First-principles data

Crystal, Space group, Case, Method, Remark, Surface energy [J/m²]
Sr2CrN3, P-1, "(001) surface, 12.1 Å film", CHGNet 0.3.0 (machine-learned potential), -, 0.38
In2PdSr2, C2/m, "(001) slab, slab thickness = 11.0 Å", r2SCAN+SOC, doubtful: it includes the strain energy of another functional's geometry, 0.66
C3Si2W, Imm2, "(010) slab, slab thickness = 4.8 Å", r2SCAN+SOC, doubtful: it includes the strain energy of another functional's geometry, 1.57
Cu4Zn5, I4/mmm, "(100) slab, slab thickness = 7.9 Å", GGA-PBEsol, -, 1.67
AlCo2W, P4/mmm, "(110) slab, slab thickness = 7.6 Å", GGA-PBEsol, -, 3.07
BaLaSi2, Cmcm, "(100) slab, slab thickness = 6.8 Å", HSE, doubtful: it includes the strain energy of another functional's geometry, 0.96
Ca4Pd2N, I4/mmm, "(100) surface, 9.3 Å film", HSE, doubtful: it includes the strain energy of another functional's geometry, 0.61
Fe3Ni, R-3m, "(0001) slab, slab thickness = 4.0 Å", MEAM (force field), -, 2.49
GeNi5, C2/m, "(100) slab, slab thickness = 14.7 Å", PET-OMat-S (machine-learned potential), -, 2.22
Co2PtSi2, P4/mbm, "(100) slab, slab thickness = 9.9 Å", r²SCAN, -, 1.83
ordered Mg0.5Cd0.5S0.75Te0.25, R3m, "(11-20) slab, slab thickness = 10.5 Å", r2SCAN+rVV10, doubtful: it includes the strain energy of another functional's geometry, 0.51
CNbTi2, C2/m, "(100) slab, slab thickness = 9.9 Å", PET-OMat-S (machine-learned potential), -, 1.83